DFT results

ordered Hf0.5Zr0.5O2 (Cmmm) by PBE → energy relative to the Pc structure 23.91 meV/atom